First-principles data

Formula	Case	Theory	Remark	Result
a-SiO₂ with OH coverage of 4.1 nm⁻²	Si atom (in a molecule with no bond to the surface; bonded to 3 H and N) of intact adsorbed SiH3(NiPr2), surface coverage 0.69 nm⁻²	r2SCAN on r2SCAN+rVV10 geometries	one small patch, and a learned potential made the glass; the surface is metastable, as it has a lower form; at best metastable, as a reacted form is lower	atoms-in-molecules (AIM) charge on Si in the ground state 2.71 e; final-state Bader charge of Si, including the core-hole charge 2.07 e; Bader electrons gained by the adsorbate upon core-hole creation (overestimates the charge transfer) 0.06
Si(100)-(2×1), with one NH2 and one H on each dimer, and every NH2 on the same side of the row	surface Si atom (bonded to 4 Si; 2.9 Å below the surface's top heavy atom; one of 8 alike)	r2SCAN on r2SCAN+rVV10 geometries	-	atoms-in-molecules (AIM) charge on Si in the ground state -0.04 e; final-state Bader charge of Si, including the core-hole charge -1.51 e; max–min spread in initial-state Si 2p3/2 chemical shifts among like atoms 0.18 eV